At the HSE06+BSE level, NbSc2LiO6 (R3) ((0001) plane strained biaxially by +3%) shows a binding energy of the lowest direct exciton of 1.086 eV, an energy of the lowest bright exciton of 4.534 eV and a refractive index at 589 nm with excitons of 2.200.
At the PBE0 level, AgCuLiCsBr4 (C2) shows a theoretical band gap of 4.3 eV.
At the DFT (r2SCAN) level, GaNiO3 (P63/mmc) ((11-20) plane strained biaxially by +0.5%) (remark: without LO-TO splitting) shows a top optical phonon of 752 cm⁻¹.
According to DFT-PBEsol, CaPdLiZn (R3m) has an elastic Debye temperature of 241.8 K.